## MgRh2Si (space group #225)
DFT (r2SCAN) results
D(EF): 0.24 per eV per atom

## Pd5InTe (space group P4/mmm)
DFT (r2SCAN) results
D(EF): 0.40 per eV per atom

## BaCaN (space group #156)
r2SCAN+rVV10 results
D(EF): 0.33 per eV per atom

## Mg3Ir4Al (space group #123)
DFT (r2SCAN) results
D(EF): 0.45 per eV per atom

## Mg5Au4Bi (space group #123)
DFT (r2SCAN) results
D(EF): 0.31 per eV per atom

## Ba6AuZn2N (space group #14)
DFT (r2SCAN) results
D(EF): 0.56 per eV per atom

## NbMn3Pt12 (space group #123)
DFT (r2SCAN) results
D(EF): 0.64 per eV per atom

## SrBi (space group #12)
r2SCAN+rVV10 results
D(EF): 0.21 per eV per atom

## Mn3CrS8 (space group #166)
r2SCAN+rVV10 results
D(EF): 0.24 per eV per atom

## Ba2Ag3BiSb4 (space group #115)
r2SCAN+rVV10 results
D(EF): 0.19 per eV per atom

## Hf4MnSb2 (space group #140)
DFT (r2SCAN) results
D(EF): 0.54 per eV per atom

## La4RuGe (space group C2/c)
DFT (r2SCAN) results
D(EF): 0.70 per eV per atom